* monoclinic hafnium oxide (space group P21/c, No. 14), W substituting for Hf (WHf), spin magnetic moments of 2 and 1 μB in charge states -2 and -3, respectively, metastable in charge state -3: DFT (r2SCAN) (remark: one charge is never the lowest (negative U); the same atoms are lower as another defect; one charge would lose its carrier to a band; one vibration describes it poorly; such values missed their lab check) S (q = -2, from the q = -3 geometry) 39, energy of the effective phonon mode at charge -2, 1D configuration coordinate for the -2/-3 transition 25 meV, energy of the effective phonon mode at charge -3, 1D configuration coordinate for the -2/-3 transition 24 meV
* β-silicon nitride, Se substituting for N (SeN), 3-fold Si-coordinated N site, mean distance 1.73 Å, total magnetic moment 0 μB for q = +1 and 1 μB for q = 0, metastable configuration for q = +1: HISS (remark: one charge is never the lowest (negative U); one vibration describes it poorly; such values missed their lab check) S (q = +1, from the q = 0 geometry) 61, energy of the effective phonon mode at charge +1, 1D configuration coordinate for the +1/0 transition 42 meV, energy of the effective phonon mode at charge 0, 1D configuration coordinate for the +1/0 transition 35 meV, luminescence band width at 0 K for capture of a hole by the defect with charge 0 0.62 eV
* alpha-quartz SiO2 (space group P3221), interstitial N, net spin 1 μB at charge -2 and 0 μB at charge -3, in a metastable form at charge -3: DFT (r2SCAN) (remark: one charge is never the lowest (negative U); an unsure charge correction; one vibration describes it poorly; such values missed their lab check) S (q = -2, from the q = -3 geometry) 87, energy of the effective phonon mode at charge -2, 1D configuration coordinate for the -2/-3 transition 21 meV, S (q = -3, from the q = -2 geometry) 61, energy of the effective phonon mode at charge -3, 1D configuration coordinate for the -2/-3 transition 29 meV, luminescence band width at 0 K for capture of a hole by the defect with charge -3 0.53 eV
* alpha-alumina (space group R-3c, No. 167), Hf substituting for Al (HfAl), overall spin moment 1 μB when the defect charge is 0, 0 μB when it is -1: DFT (r2SCAN) (remark: one vibration describes it poorly; such values missed their lab check) S (q = 0, from the q = -1 geometry) 50, energy of the effective phonon mode at charge 0, 1D configuration coordinate for the 0/-1 transition 43 meV, energy of the effective phonon mode at charge -1, 1D configuration coordinate for the 0/-1 transition 46 meV, luminescence band width at 0 K for capture of a hole by the defect with charge -1 0.65 eV
* monoclinic IGZO (space group P2/m, No. 10), P substituting for O (PO), cation-ordered structure, O site coordinated by 3 In + 1 Zn, average distance 2.12 Å, total magnetic moment 0 μB for q = +7 and 1 μB for q = +6, metastable configuration for q = +7: HISS (remark: it has rearranged away from the named sites; one charge is never the lowest (negative U); an unsure charge correction; one vibration describes it poorly; such values missed their lab check) S (q = +7, from the q = +6 geometry) 110, energy of the effective phonon mode at charge +7, 1D configuration coordinate for the +7/+6 transition 12 meV, energy of the effective phonon mode at charge +6, 1D configuration coordinate for the +7/+6 transition 16 meV
* diamond cubic silicon (space group Fd-3m, No. 227), interstitial Au atom (Au_{i}), overall spin moment 0 μB when the defect charge is +1, 1 μB when it is 0: HISS (remark: one charge is never the lowest (negative U); one vibration describes it poorly; from an extrapolated curve; such values missed their lab check) S (q = 0, from the q = +1 geometry) 21